DFT results

## La$_2$NiAu$_3$Ge$_4$ (P$\bar{4}$m2)
r2SCAN meta-GGA results
electrons per atom (filled shells, La 5d): 2.1
band centre from the Fermi level (filled shells, La 5d): -2.69 eV
electrons per atom (filled shells, La 4f): 0.2
band centre from the Fermi level (filled shells, La 4f): -1.94 eV
electrons per atom (filled shells, Ni 3d): 8.9
band centre from the Fermi level (filled shells, Ni 3d): -1.48 eV

## Ca$_2$GeS$_4$ (Fddd)
r²SCAN with spin–orbit coupling results
valence spin splitting: 0.00 meV
valence spin splitting coefficient α: 0.00 eV Å
conduction spin splitting: 0.00 meV
conduction spin splitting coefficient α: 0.00 eV Å

## VOF$_2$ (Cc)
r²SCAN+U results
effective density of valence states at 300 K: 8.2e+20 per cm³
distance to the next valence band of its spin: 0.00 eV
distance to the valence top of the other spin: 0.16 eV

## Ra2CrPaO6 (Fm-3m)
HSE06 hybrid DFT results
sizes of the largest moments within atomic spheres (Cr): 2.51 μB

## Cu3Sb (P63/mmc)
r2SCAN meta-GGA results
interband ε2 (3 eV): 12
interband ε2 (5 eV): 7.8

## NbRhTe5 (Cmcm)
r²SCAN+rVV10 results
reflectance (450 nm): 43 %
reflectance (550 nm): 42 %
reflectance (633 nm): 42 %
reflectance (650 nm): 42 %

## Ce3Y2ThS6 (C2/m)
r2SCAN meta-GGA results
calculated band gap: 0.00 eV

## Y$_8$PdCu$_2$ (C2/m)
r2SCAN meta-GGA results
mean Bader charge (Y): 1.04 e
mean Bader charge (Pd): -3.05 e
mean Bader charge (Cu): -2.65 e

## Mn5(SO4)(OH)8 (P-1)
r²SCAN+U results
formation energy: -1.57 eV per atom

## Ti$_7$S$_{12}$ (P$\bar{1}$)
r2SCAN meta-GGA results
formation energy: -1.57 eV per atom

## TlCo$_2$CrCl$_8$ (R$\bar{3}$)
r²SCAN+U+rVV10 results
nearest neighbours (Co–Cl): 2.21 Å
nearest neighbours (Cr–Cl): 2.35 Å
nearest neighbours (Tl–Cl): 3.52 Å

## Zr$_5$Al (P4/mmm)
r2SCAN meta-GGA results
permittivity at 633 nm (ε1): -4.3
permittivity at 633 nm (ε2): 19

## La$_4$SbAsS$_2$ (P2/m)
r²SCAN+rVV10 results
width of hyperbolic range: 0.00 eV
mean interband ε2 from 800 to 2500 nm: 4.6

## Bi$_4$CoFe$_3$O$_{12}$ (P1)
r2SCAN meta-GGA results
Curie temperature: 644 K
mean field temperature: 889 K
Curie Weiss temperature: -869 K
magnon bandwidth: 123 meV

## LiTlCaO$_3$ (P2$_1$/m)
r2SCAN meta-GGA results
calculated least direct gap: 1.88 eV
calculated band gap with spin-orbit coupling: 1.56 eV

## Dy$_2$Ni$_3$Si$_5$ (Ibam)
r2SCAN meta-GGA results
mean Bader charge (Dy): 1.57 e
mean Bader charge (Ni): -0.82 e
mean Bader charge (Si): -0.14 e